DFT results

Compound, Space group, Theory, Remark, Result
tetragonal Rb₂SF₄Br₂, "I4/mmm, No. 139", DFT (r2SCAN), -, density 3.258 g/cm³; mean distance to the nearest neighbour 2.212 Å; lattice constant a 7.102 Å; lattice constant c 8.869 Å; mean distance from the S site to its 4 nearest neighbours 1.824 Å
tetragonal Mn₂FePb, "P4/mmm, No. 123", BEEF-vdW, -, volume 15.7 Å³/atom
tetragonal Li₂TlGaTe₄, "I4̄, No. 82", DFT (r2SCAN), -, density 5.138 g/cm³; mean distance to the nearest neighbour 2.695 Å; lattice constant a 6.441 Å; lattice constant c 12.44 Å; mean distance from the Tl site to its 4 nearest neighbours 2.877 Å
Hf2CSi, P63/mmc, DFT (r2SCAN), without LO-TO splitting, highest zone-center phonon 579 cm-1